CaTaIr in P4/nmm, No. 129 by r²SCAN => theoretical band gap with SOC 0.00 eV